GGA-PBEsol run on monoclinic ZrO2 (space group P21/c), (001) surface, 10.4 Å film finished: EA = 3.50 eV [measured: ZrO2 (phase not stated): electron affinity = 2.5 eV]
GGA-PBE run on ScTaO4 (space group Cmmm) finished: computed minimum direct energy gap = 2.606 eV
GGA-PBEsol run on TiTaC2 (space group R-3m) finished: cell parameter a = 3.095 Å, c = 15.10 Å
GGA-PBEsol run on orthorhombic PtGe2 (platinum digermanide) (space group Pnnm, orthorhombic), (100) surface plane, slab thickness = 5.8 Å finished: average DOS within approximately ±0.2 eV of the Fermi level = 0.620 states/eV per atom
r²SCAN run on orthorhombic ZrTiSi2 (space group Pmc21, orthorhombic) finished: E_f = -0.86 eV/atom
HSE06@PBE run on trigonal La3YO6 (space group P3m1, trigonal), V_{O}⁰ (site 6 of 6), supercell of 30 atoms finished: computed widest gap in the density of states around E_F = 3.775 eV, computed energy gap between occupied and unoccupied states = 1.373 eV
HSE06@PBE run on orthorhombic WMoO6 (space group Pmn21, orthorhombic) finished: computed minimum direct energy gap = 3.686 eV
r²SCAN run on trigonal GaAlSb2(11-20) (space group P3m1, trigonal), slab thickness = 8.8 Å finished: EA = 3.96 eV
optB88-vdW run on rhombohedral SnGeSeTe(010) (space group R3m, rhombohedral), slab thickness = 8.4 Å finished: E_vac − E_VBM = 4.86 eV
LDA+U run on monoclinic Pd2PtCo3O6 (space group C2/m, monoclinic) finished: average DOS within approximately ±0.4 eV of the Fermi level = 0.176 states/eV per atom
PET-OMat-S (machine-learned potential) run on trigonal TiSeS (space group P-3m1, trigonal), V_{Se}⁰, 24-atom supercell, elemental reference states (remark: doubtful: it includes the strain energy of another functional's geometry) finished: defect formation enthalpy ΔH_f = 2.10 eV
optB86b-vdW run on monoclinic AlVSe4 (space group P2/m, monoclinic), 2D form, 1 monolayer finished: spin polarization near the Fermi level = 32.37 %, largest local spin magnetic moment μ_spin = 0.169 Bohr magnetons